Calculated properties

crystal; space group; case; theory; remark; result
amorphous Al2O3 with 7.2×10¹⁴ OH/cm²; -; reaction O-H* + SiH3(nBu) → O-SiH2(nBu)* + H2 (SiH3(nBu) = butylsilane), 1.11 nm² supercell, gas pressure 10 Pa; transition-state theory on rev-vdW-DF2//r²SCAN+rVV10; "this method missed its lab check on sticking probabilities; a higher saddle may lie on the way; includes a surface proton's move; one patch of a glass that a learned potential made; the slab has a lower form"; "log10(net TOF / s⁻¹) at 150 °C, without competing reactions -4.8; log10(net TOF / s⁻¹) at 250 °C, without competing reactions -4.4; log10(net TOF / s⁻¹) at 350 °C, without competing reactions -4.1; log10(net TOF / s⁻¹) at 450 °C, without competing reactions -3.8"
polar orthorhombic (Pca21) Hf0.5Zr0.5O2 with Si on 6.25% of the cation sites and uncompensated vacancies on 3.12% of the O sites; -; stress-free, one quasi-random Hf15Zr15Si2O62 cell, uniform polarization reversal with oxygen crossing the cation planes, through Pbcm; PBEsol; "the same calculation in r2SCAN+rVV10 missed its lab check; the polar phase is strongly distorted; real films switch at far lower fields"; "Ec,int from the path's maximum slope, forward direction 28.9 MV/cm; homogeneous-switching coercive field from the path's steepest slope, backward 17.5 MV/cm"
nickel monoaluminide (NiAl); #221; Mn diffusion via vacancies, Al sublattice, paired with V_Al, rich limits at the elemental references or the onset of spontaneous vacancy formation, other compounds not considered; RPBE on r²SCAN geometries; "the same calculation in r2SCAN missed its lab check; diffusion in real samples may be far faster"; "activation energy for diffusion including vacancy formation in the nickel-rich limit 2.69 eV; activation energy for diffusion including vacancy formation in the aluminum-rich limit 3.73 eV"
methylated amorphous SiO2 (a model of SiOCH), with 2.8 Si-CH3 and 1.4 OH per nm², carrying the product of O-H* + Ru(PhEt)(Et-chd) → O-Ru(PhEt)(Et-chd·H)*; -; reaction Ru(PhEt)(Et-chd·H)* + H2 → Ru(Et-chd·H)(H2)* + PhEt (with further changes of bonds), 1.45 nm² cell, gas at 10 Pa; transition-state theory on r²SCAN+rVV10; "not checked against measurements; a lower path may exist; a structure isn't fully relaxed; an unconfirmed saddle; one patch of a glass that a learned potential made; the saddle may be that of another motion; the slab may have a lower form; with estimated vibrations"; "Arrhenius activation energy of the reaction from the adsorbed state at 250 °C 1.10 eV; log10 of the prefactor of the reaction from the adsorbed state in s⁻¹ at 250 °C 9.7; lg(k/s⁻¹) for the reaction starting from the adsorbed state, 250 °C -0.9; log10 of the reactive sticking coefficient at 250 °C -13.0"
vacancy-compensated Si-doped rocksalt Al0.75Sc0.25N (Si on 12.5% and vacancies on 4.17% of all cation sites); -; zero stress, one Al28Sc12Si6N48 special quasirandom structure (SQS); r²SCAN+rVV10; -; volume per cation site 17.97 Å^3
HNEt2 adsorbed on bare Si(100), with buckled dimers (p(2×2)); -; molecular adsorption, coverage 0.85 nm⁻²; rev-vdW-DF2//r²SCAN+rVV10; the same calculation in r2SCAN+rVV10 missed its lab check; adsorption energy, defined as E(adsorbate/surface) − E(surface) − E(free adsorbate) -1.83 eV
dimerized 2×1 (100) surface of Si0.5Ge0.5 with one hydrogen atom chemisorbed on each dimer atom; -; "band of the Si-H stretch of SiH bonded to three Ge (mixed with the Si-H stretch of SiH bonded to two Ge and Si; one mode per cell) at the reacting site before the step Si-H* + Hf(NMe2)4 → Si-Hf(NMe2)3* + HNMe2, computational cell 1.2 nm² in area"; rev-vdW-DF2; "not checked against measurements; one random arrangement of the alloy"; IIR per cell (E ⊥ surface) 5.9 km/mol
atomic oxygen adsorbed as a layer on Ru(0001); -; slab area 1.02 × 10⁻¹⁴ cm² per cell; rev-vdW-DF2; -; "mean energy of formation per adsorbate from O2(g) at 1.0 per nm² -3.06 eV; mean energy of formation per adsorbate from O2(g) at 3.9 per nm² -3.03 eV; mean energy of formation per adsorbate from O2(g) at 5.9 per nm² -2.86 eV; mean energy of formation per adsorbate from O2(g) at 7.9 per nm² -2.74 eV; mean energy of formation per adsorbate from O2(g) at 9.8 per nm² -2.62 eV; mean energy of formation per adsorbate from O2(g) at 11.8 per nm² -2.51 eV"